Calculations on tetragonal CaAg2BiSb (space group P4/nmm, No. 129) with r2SCAN+rVV10 yield an average QTAIM charge of Ca of 1.47 e, an average QTAIM charge of Ag of -0.29 e, an average QTAIM charge of Bi of -0.14 e and an average QTAIM charge of Sb of -0.76 e.
With r2SCAN+rVV10, we obtain for tetragonal SrEu2SbI3 (space group P4/mmm, No. 123) an average QTAIM charge of Sr of 1.47 e, an average QTAIM charge of Eu of 1.40 e, an average QTAIM charge of Sb of -1.88 e and an average QTAIM charge of I of -0.80 e.
Calculations on orthorhombic Ti8CrGe2 (space group Immm, No. 71) with DFT (r2SCAN) yield an average QTAIM charge of Ti of 0.73 e, an average QTAIM charge of Cr of -1.84 e and an average QTAIM charge of Ge of -1.99 e.
Calculations on monoclinic Sr5Au2 (space group C2/c, No. 15) with DFT (r2SCAN) yield an average QTAIM charge of Sr of 1.01 e and an average QTAIM charge of Au of -2.52 e.
With DFT (r2SCAN), we obtain for cubic ScTiCo4 (space group F-43m, No. 216) an average QTAIM charge of Sc of 1.48 e, an average QTAIM charge of Ti of 1.28 e and an average QTAIM charge of Co of -0.69 e.
Calculations on triclinic CeS2I2 (space group P-1, No. 2) with r2SCAN+rVV10 yield an average QTAIM charge of Ce of 1.85 e, an average QTAIM charge of S of -0.42 e and an average QTAIM charge of I of -0.50 e.
Calculations on BaSrIr2Si2 (space group P4mm) with r2SCAN+rVV10 yield an average QTAIM charge of Ba of 1.05 e, an average QTAIM charge of Sr of 1.15 e, an average QTAIM charge of Ir of -1.54 e and an average QTAIM charge of Si of 0.44 e.
With r2SCAN+rVV10, we obtain for monoclinic C16H16N2 (space group P21/c, No. 14) an average QTAIM charge of C of 0.05 e, an average QTAIM charge of H of 0.05 e and an average QTAIM charge of N of -0.83 e.